Computed values

ωB97M-V/C-PCM//B3LYP-D4 predicts that the splitting of SiF3-Si(SiH3)2GeH3 (a cluster standing in for SiGe) at its Si-Si bond by HF in water (microsolvated by 3 extra waters, 1 mol/L etchant, associative route) (remark: this method missed its lab check; the change with temperature is unreliable; B3LYP-D4 and ωB97M-V disagree, so the saddle may be misplaced) has a decadic logarithm of the Eyring–Polanyi rate per bond in s⁻¹ at 80 °C with etchant at 1 mol dm⁻³ of -5.5.
PBE0-D3(BJ)/SMD//B3LYP-D4 predicts that hydrolysis of the Ge–Si bond in the SiGe cluster model GeH2(SiH3)-SiH3 by H2O in aqueous solution (neat H₂O, direct path not via an adduct, 6 added explicit H₂O) (remark: this method missed its lab check; the change with temperature is unreliable; rough, as its top isn't a saddle; ωB97M-V's barriers for Ge and SiGe are far above those from measured etch rates) has a log10 of the pseudo-first-order Eyring rate constant per bond in s⁻¹ at 80 °C in pure water of -16.2 and a log10 of the pseudo-first-order Eyring rate constant per bond in s⁻¹ at 160 °C in pure water of -12.4.
r²SCAN-D4/SMD//B3LYP-D4 gives the scission of the Si-N bond of Si(NH2)3-NH2 (a Si3N4 model cluster) by OH⁻ in aqueous solution (microsolvated by 6 extra waters, 1 mol/L etchant, associative route) (remark: this method missed its lab check; the change with temperature is unreliable; ωB97M-V's Si-N barriers are far below those from measured etch rates) a decadic logarithm of the Eyring–Polanyi rate per bond in s⁻¹ at 80 °C with etchant at 1 mol dm⁻³ of 4.0.
ωB97M-V/C-PCM//B3LYP-D4 gives the oxidation of the Si-H bond in the SiGe cluster model SiH(GeH3)2-H by aqueous peracetic acid (oxidation in a single elementary step, 1 molar etchant, 3 more waters included explicitly) (remark: this method missed its lab check; the change with temperature is unreliable) a decadic logarithm of the Eyring–Polanyi rate per bond in s⁻¹ at 80 °C with etchant at 1 mol dm⁻³ of -11.1.